formula, symmetry, system, method, remark, common logarithm of the equilibrium Ar-to-host atom ratio in solid solution at 100 °C, common logarithm of the equilibrium Ar-to-host atom ratio in solid solution at 400 °C, common logarithm of the equilibrium Ar-to-host atom ratio in solid solution at 800 °C
palladium, Fm-3m, "Ar(i), Ar kicks one Pd atom off its site and occupies it, Ar pressure of 1 bar, assuming no compound formation", PBEsol on rescaled r2SCAN geometries, "not checked against measurements; run without spin, though r2SCAN would give the crystal moments; the small cell strains the interstitial, raising its energy", -128.9, -74.0, -48.4